DFT results

We ran v2-sregTM on Ca2ZnNSb (space group P4/mmm) and found that its mean density of states in a window of roughly ±0.4 eV centred on EF is 0.116 states/eV per atom.
We ran DFT-PBEsol on a neutral native Ge interstitial in La2ScGe2 (space group P4/mbm) (periodic cell with 30 atoms) and found that its mean density of states in a window of roughly ±0.4 eV centred on EF is 0.793 states/eV per atom.
We ran MS0 on CsCl-type PdIn and found that its mean density of states in a window of roughly ±0.4 eV centred on EF is 0.317 states/eV per atom.
When a neutral H interstitial in In3Te (space group R-3m) (28-atom cell) is calculated with BEEF-vdW, the mean density of states in a window of roughly ±0.4 eV centred on EF is 0.397 states/eV per atom.
We ran DFT (r2SCAN) on a neutral native Al interstitial in InAlPSb (space group P3m1) (periodic cell with 36 atoms) and found that its mean density of states in a window of roughly ±0.4 eV centred on EF is 0.208 states/eV per atom.
We ran hybrid DFT (HSE06) on a neutral Nb-on-Hf antisite (site 2 of 3) in Hf3Ta4NbC8 (space group Cm) (periodic cell with 48 atoms) and found that its mean density of states in a window of roughly ±0.4 eV centred on EF is 0.233 states/eV per atom.
We ran N12 on a neutral Cr-on-Pt antisite (12-fold site) in CrPt5P (space group P4/mmm) (periodic cell with 28 atoms) (remark: doubtful) and found that its mean density of states in a window of roughly ±0.4 eV centred on EF is 0.753 states/eV per atom, its spin polarization P close to the Fermi level is 58.82 %, its total magnetic moment per cell is 9.236 μB and its largest local magnetic moment (spin contribution) is 2.798 μB.
We ran hybrid DFT (HSE06) on a neutral Zr vacancy (site 2 of 3) in Zr6NbC7 (space group R-3m) (42-atom cell) (remark: doubtful: the cell's symmetry or starting geometry may have kept it from a lower structure) and found that its mean density of states in a window of roughly ±0.4 eV centred on EF is 0.163 states/eV per atom.